Formula; System; Functional; Remark; Result
Zn2SnO4 (P4122) with Mo on 12.5% of the Sn sites (1.5×10²¹ cm⁻³); periodic array of neutral dopants, at the undoped r2SCAN lattice, no spin-orbit coupling; HSE06 on r²SCAN geometries; not checked against measurements; "shift of the valence band edge on doping (aligned at the host's cores) -0.008 eV; spectral weight kept by the valence band edge 97 %; share of the valence band edge on Mo 0.3 %; spin splitting of the valence band edge (minority minus majority) 0.019 eV; shift of the conduction band edge on doping (aligned at the host's cores) 0.155 eV; spectral weight kept by the conduction band edge 96 %"
the gas-phase insertion Si(CH3)3(N(CH3)2) + GeH2 → CH3GeH2Si(CH3)2N(CH3)CH3; -; ωB97M-V//ωB97X-D3(BJ); -; "reaction enthalpy at 298 K -141.6 kJ/mol; Gibbs energy of reaction at 100 °C and 1 bar -84.7 kJ/mol; Gibbs energy of reaction at 200 °C and 1 bar -68.7 kJ/mol; Gibbs energy of reaction at 300 °C and 1 bar -52.8 kJ/mol; Gibbs energy of reaction at 400 °C and 1 bar -36.9 kJ/mol"